DFT results

| formula | symmetry | case | functional | remark | result |
|---|---|---|---|---|---|
| clean (100) surface of TiN | - | reaction [C4H7O]* + Mo(PhEt)2 → [C4H7O]Mo(PhEt)* + PhEt (Mo(PhEt)2 = bis(ethylbenzene)molybdenum) at a full inhibitor layer of butanal (bound by butanal → C4H7O* + ½ H2; 5.6 per nm²), 1.78 nm² supercell | r2SCAN+rVV10 | not checked against measurements; the separated products may be too high | ΔE, separated reactants → separated products 1.69 eV |
| amorphous HfO2 surface with an OH density of 6.7 nm⁻² | - | tricarbonyl(trimethylenemethane)ruthenium adsorbed on a full inhibitor layer of acetic acid (bound by AcOH + OH* → C2H3O2* + H2O; 6.7 per nm²), 1.19 nm² supercell | r2SCAN+rVV10 | one patch of a glass that a learned potential made | minimum interatomic distance between H of the adsorbed molecule and O of the inhibitor layer 2.41 Å; Δz of the precursor's Ru from the undisturbed layer's top heavy atom, positive above it 1.5 Å; sum of the Bader net atomic charges over the adsorbed molecule -0.01 e |
| clean Co(0001) surface | - | MoOCl4 adsorbed, 0.84 nm² supercell | r2SCAN+rVV10 | the adsorbed molecule has a nearly broken bond | change in the cell's dipole moment on adsorption (positive if its positive end points outward) -0.22 e Å; Δφ on adsorption 0.48 eV; ZPE correction to the adsorption energy -0.02 eV; entropy change upon adsorption within the harmonic approximation, T = 250 °C, p = 1 bar -175 J/(mol K) |
| [TiF(OH)4]⁻ anion in water | - | singlet, trigonal-bipyramidal structure | ωB97M-V/SMD//B3LYP-D4 with no outer waters | - | intrinsic atomic orbital (IAO) charge of the Ti atom 1.55 e; IAO partial charge on coordinated F -0.62 e; IAO charge per coordinated OH group (avg.) -0.48 e; maximum hydrogen IAO charge 0.397 e |
| gas-phase electron-impact dissociative ionization e + Ni(CO)3(NH3) → Ni(CO)3⁺ + NH3 + 2e | - | - | ωB97M-V//ωB97X-D3(BJ) | not checked against measurements; far from the other functionals; the double hybrid and the other functionals disagree | thermochemical threshold at 0 K 8.11 eV |
| additional lithium atom in the amorphous TiO2 matrix | - | Fermi level at the middle of the band gap | r2SCAN meta-GGA | not checked against measurements; a learned potential made the glass | thermodynamically stable charge state 1 e |
| clean (2 × 1) Si(001) surface | - | band of the Ge-Si stretch of SiH bonded to two Cl and Ge (mixed with the skeletal bend at SiH bonded to two Cl and Ge; one mode per cell) at the reacting site after the step SiH2Cl2(g) → SiHCl2* + H* (at neighbouring atoms of two dimers in one row (bare Ge and bare Ge)), cell area 2.4 nm² | r2SCAN+rVV10 | the product may have lower forms | average bond length for the stretching mode 2.359 Å; Cartesian interatomic force constant along the bond 9.2 eV/Å²; fraction of the band's vibrational character from the assigned motion 66 % |
| GaSb | F-43m, #216 | tin replacing antimony at the intrinsic stacking fault on the (111) plane, q = -1 | r2SCAN meta-GGA | - | net atomic charge of Sn from Bader analysis, site nearest the fault plane -0.03 e; distance between tin and its closest atom, for Sn on the site nearest the fault plane 2.606 Å; QTAIM charge of Sn at a site remote from the fault -0.03 e; nearest-neighbor distance of Sn far from the fault 2.602 Å |
| KAu4Sn2 | I-4c2, #120 | r2SCAN-optimized geometry | r2SCAN + Boltzmann transport with a constant mean free path | not checked against measurements | [ρ(B) − ρ(0)]/ρ(0) (orbital, B ⊥ J, mean of three axes, Bλ = 100 T nm) 4.9 %; [ρ(B) − ρ(0)]/ρ(0) (orbital, B ⊥ J, mean of three axes, Bλ = 1000 T nm) 86 %; orbital Δρ∥/ρ0 averaged over three axes at Bℓ = 100 T·nm 1.8 %; orbital Δρ∥/ρ0 averaged over three axes at Bℓ = 1000 T·nm 25 % |
| bare C54-TiSi2(001) | - | reaction MoO2Br2 → MoOBr2* + O*, 1.57 nm² cell | RPBE//r2SCAN+rVV10 | r2SCAN+rVV10 missed its lab check on barriers; a higher saddle may lie on the way; includes a rearrangement of the surface; other bonds change too; the slab has a lower form | ETS − EIS, with the adsorbed state as initial state (IS) 0.34 eV |
| EI fragmentation NbO2(OH) + e⁻ → [OH]⁺ + NbO2 + 2e⁻ (gas phase) | - | - | CCSD(T)//ωB97X-D3(BJ) | not checked against measurements; some of this molecule's thresholds have a large triples correction | thermochemical threshold at 0 K 17.84 eV |
| ZnInGaO4 | R3m, #160 | barium atom occupying a gallium lattice site | r2SCAN with HSE06 band edges | such peaks were too low in GaN; this method missed its lab check on levels | PL band maximum ħω_max for radiative capture of a CBM electron in charge state 0 0.72 eV |
| the reaction RhCl* → Rh* + Cl* on Rh(211) precovered with 7.5 O per nm² | - | 1.07 nm² cell | harmonic transition-state theory on optB88-vdW//rev-vdW-DF2 | the same calculation in rev-vdW-DF2 missed its lab check on clean surfaces' barriers; the layer rearranges into a higher form than its reference, and a lower one may exist; the barrier may be far too high, as the path may not begin at the reactant's lowest pose; the surface itself rearranges | log10 of the forward rate constant in s⁻¹ at 200 °C 5.7; log10 of the forward rate constant in s⁻¹ at 300 °C 6.9; log10 of the forward rate constant in s⁻¹ at 400 °C 7.8 |
| the gas-phase reaction V(nPr)4 → V(nPr)3 + nPr | - | - | a collision-limit estimate on ωB97M(2)//PBE0-D3(BJ) | not checked against measurements | log10 of the upper-bound first-order rate constant (s⁻¹) in the high-pressure limit at 200 °C -2.5; log10 of the upper-bound first-order rate constant (s⁻¹) in the high-pressure limit at 300 °C 1.5; log10 of the upper-bound first-order rate constant (s⁻¹) in the high-pressure limit at 400 °C 4.3 |
| amorphous Al2O3 with 7.2 OH per nm² | - | C atom (bonded to 2 F, and to O and Al of the surface) of intact adsorbed CF2, coverage 0.90 per nm² | PBEsol ΔSCF on r2SCAN+rVV10 geometries | not checked against measurements; one small patch, and a learned potential made the glass; the surface is metastable, as it has a lower form; at best metastable, as a reacted form is lower; a bond of the surface opens | C 1s binding energy shift relative to C bonded to 2 F in gas-phase CF2 -3.95 eV |
| N on O's site in amorphous In-Ga oxide (In:Ga = 1:1) | - | at an O site originally bonded to Ga at 1.81 Å, In at 2.05 Å, In at 2.21 Å, Fermi level at the conduction band minimum, against ½N2 and ½O2 | r2SCAN meta-GGA | a learned potential made the glass; not checked against measurements, and a related check on crystals missed; a single hole may be bound too weakly; one site in one model | E_f (q = 0) 4.78 eV |